p(2×2)-O on Ir(111) at a quarter monolayer in fcc hollows, gain peak (mostly the C-H stretch of CH bonded to two C and Ru; the higher in wavenumber of 2 such) in the infrared difference spectrum (after less before, reacting groups only, field normal to the surface, 20 cm-1 line width) of the step Ru(EtCp)2 → C14H17Ru* + H* (Ru(EtCp)2 dissociates at a C-H bond of an ethyl's CH3), 1.0 nm² cell by r²SCAN+rVV10 (remark: such values missed their lab check in r2SCAN+rVV10; the product may have lower forms) → harmonic vibrational wavenumber ν̃ 3227 cm⁻¹
aqueous-phase [Fe(C2H4NO2)(OH)(H2O)3], octahedral, quintet, ligand bound by 1 amine N and 1 carboxyl O; ligand, in any protonation state: glycinate by B3LYP-D4/C-PCM with no outer waters → Fe–O(carboxyl) bond length 2.120 Å, Fe–N(amine) distance 2.225 Å, Fe–OH distance 1.959 Å, length of the shortest Fe–OH₂ bond 2.273 Å, greatest iron–oxygen bond length to an aqua ligand 2.292 Å